With MS-B86bl, we obtain for As₉Se₂S₄ [P1̄] (remark: doubtful: it includes the strain energy of another functional's geometry) an energy of mixing from As3Se2 and As3S2 in the R-3m structure of -0.055 meV/atom.